Computed values

Task: estimate the PW91 result for Cl2 Li2 N2 Nb1 Ta1 in #156 (superlattice period 2 + 2).
Answer: density of states within about 0.4 eV of the Fermi energy 0.406 states/eV per atom

Task: estimate the LDA+SOC result for a two-dimensional structure of ordered GaTe₀.₅Se₀.₅ (remark: doubtful).
Answer: conduction band minimum below the vacuum level 4.49 eV

Task: estimate the r2SCAN result for Mg3 P4 Sb2 in #215.
Answer: density of states within about 0.4 eV of the Fermi energy 0.234 states/eV per atom

Q: What does PBE give for Ga1 N1 V2 in #194?
A: The enthalpy of formation is -0.79 eV per atom.